Computed values

With HISS, we obtain for trigonal AsGaInP (P3m1, #156) a calculated bandgap energy of 1.3 eV.
With DD-r²SCANH, we obtain for tetragonal CaCu2S4Si (I-42m, #121) a calculated bandgap energy of 3.3 eV.
Calculations on RbNaAg4Au2S4 (C2/m) with HSE06 yield a calculated bandgap energy of 2.5 eV.
Calculations on orthorhombic GaNi2Y2 (Immm, #71) (+1.5% isotropic strain within the (001) plane) with HSE06 yield a calculated bandgap energy of 0.0 eV.
With LDA, we obtain for orthorhombic Mn2Mo (Fmmm, #69) (remark: doubtful) a calculated bandgap energy of 0.0 eV.
With HISS, we obtain for SrRuIrAs2 (I-4m2) a calculated bandgap energy of 0.0 eV.
With HSE06, we obtain for tetragonal AgMgP (P4/nmm, #129) a calculated bandgap energy of 0.2 eV.
Calculations on hexagonal Au3Ta (P63/mmc, #194) with r2SCAN yield a calculated bandgap energy of 0.0 eV.
Calculations on rhombohedral C4CuK3N4 (R3c, #161) with r²SCAN+D3(BJ)-ATM yield a calculated bandgap energy of 4.4 eV.
Calculations on B-O5Ta2 (C2/c, #15) (-1.5% isotropic strain within the (001) plane) with r²SCAN+SOC yield a calculated bandgap energy of 3.7 eV. Experimentally, O5Ta2 (phase not stated) has a band gap of 4.0 eV (n-type).
With HSE06, we obtain for orthorhombic CHf3Si (Cmcm, #63) a calculated bandgap energy of 0.0 eV.
Calculations on rhombohedral Br6CaLi2Mg (R3, #146) with r2SCAN yield a calculated bandgap energy of 5.2 eV.
With DD-RSH-CAM, we obtain for monoclinic Rb4S4SeTe (Cm, #8) a calculated bandgap energy of 2.9 eV.
With r²SCANh, we obtain for orthorhombic Na2Rb2Te4Ti (C222, #21) a calculated bandgap energy of 2.2 eV.
With r²SCAN+rVV10, we obtain for AuPt3 (Pmmm) (on the lattice of RhPt3) a calculated bandgap energy of 0.0 eV.
Calculations on monoclinic C2Sc2Ti (C2/c, #15) (at the lattice parameters of Sc2VC2) with r²SCAN+SOC yield a calculated bandgap energy of 0.0 eV.
With HISS, we obtain for rhombohedral Ba2InMg3 (R-3m, #166) a calculated bandgap energy of 0.0 eV.
Calculations on cubic Br3Ca3Sb (Pm-3m, #221) with HSE06 yield a calculated bandgap energy of 2.5 eV.
Calculations on BeO (P42/mnm) (+1% uniaxial strain along [110]) with HSE06 yield a calculated bandgap energy of 9.1 eV. Experiment gives unstrained BeO (P63mc) a band gap of 10.6 eV.
With r2SCAN, we obtain for BaRhCu2 (R-3m) a calculated bandgap energy of 0.0 eV.
Calculations on orthorhombic AlLaPd2 (Pmmn, #59) (at the lattice parameters of SrPd2Al) with HSE06 yield a calculated bandgap energy of 0.0 eV.
With r2SCAN, we obtain for Ga3In2P4Sb (Imm2) a calculated bandgap energy of 0.4 eV.
Calculations on orthorhombic PdRb2S2 (Immm, #71) (under uniaxial strain of +1% in the [100] direction) with HSE06 yield a calculated bandgap energy of 2.2 eV.
With HSE06, we obtain for cubic Ba2NbO6Ti (Fm-3m, #225) (external pressure of 2 GPa) a calculated bandgap energy of 0.0 eV.